Formula, Space group, Functional, Volume [Å³/atom]
orthorhombic ordered K₀.₅Li₂.₅H₂At, "C222, orthorhombic", PBEsol, 16.8
cubic Al₇Pt, "Fm3̄m, cubic", PBEsol, 15.4